Calculated properties

Cd₂SSe (P3m1), +2.25% biaxial strain in the (0001) plane, other dimensions held by DFT-PBEsol → mean nearest-neighbor separation 2.590 Å, shortest bond length from Cd to its first coordination sphere 2.557 Å, first-shell Cd bond distance (max.) 2.675 Å
RuCoNiSi6 (Imm2), +1% biaxial strain in the (001) plane, other dimensions held by DFT-PBE → mean nearest-neighbor separation 2.353 Å, shortest bond length from Si to its first coordination sphere 2.332 Å, first-shell Si bond distance (max.) 2.971 Å
Ti₂MnCdO₆ (R3), +3.6% shear strain between [11-20] and [0001] by DFT-PBE → mean nearest-neighbor separation 1.942 Å, shortest bond length from Ti to its first coordination sphere 1.879 Å, first-shell Ti bond distance (max.) 2.140 Å
tantalum dioxyfluoride (TaO₂F) (P4/mmm), -3.6% uniaxial strain along [001], other dimensions held by DFT-PBE → mean nearest-neighbor separation 1.953 Å, shortest bond length from F to its first coordination sphere 1.980 Å, first-shell F bond distance (max.) 1.980 Å
titanium aluminide (TiAl) (P2/m), +4.5% shear strain between [001] and [010] by DFT-PBEsol → mean nearest-neighbor separation 2.679 Å, shortest bond length from Ti to its first coordination sphere 2.720 Å, first-shell Ti bond distance (max.) 3.276 Å
HfZrH₂ (Pmm2), on the lattice of ZrTiH2 by DFT-PBE → mean nearest-neighbor separation 1.955 Å, mean bond length between the Hf site and its 4 nearest neighbours 1.946 Å
WAsO₅ (Pnma), on the lattice of WPO5 by DFT-PBEsol → mean nearest-neighbor separation 1.724 Å, mean bond length between the As site and its 4 nearest neighbours 1.686 Å
VTaTi₂ZrN₅ (Imm2), -4.5% uniaxial strain along [001], other dimensions held by DFT-PBE → mean nearest-neighbor separation 2.102 Å, shortest bond length from Ta to its first coordination sphere 2.118 Å, first-shell Ta bond distance (max.) 2.179 Å
ZrTiN2 (P4/mmm), -2.4% biaxial strain in the (001) plane, other dimensions held by DFT-PBEsol → mean nearest-neighbor separation 2.153 Å, shortest bond length from Zr to its first coordination sphere 2.153 Å, first-shell Zr bond distance (max.) 2.200 Å
TiSn3S7Se (P3m1), -2.4% uniaxial strain along [1-100], other dimensions held by PBE+D3(BJ) → mean nearest-neighbor separation 2.523 Å, shortest bond length from S to its first coordination sphere 2.403 Å, first-shell S bond distance (max.) 2.565 Å
NbTa₂HfC₄ (Cm), -2.25% biaxial strain in the (001) plane, other dimensions held by DFT-r2SCAN → mean nearest-neighbor separation 2.199 Å, shortest bond length from C to its first coordination sphere 2.187 Å, first-shell C bond distance (max.) 2.267 Å
Ga₂In₂Se₃Te (Fmm2), +1.8% shear strain between [010] and [001] by DFT-PBEsol → mean nearest-neighbor separation 2.657 Å, shortest bond length from Te to its first coordination sphere 2.638 Å, first-shell Te bond distance (max.) 2.638 Å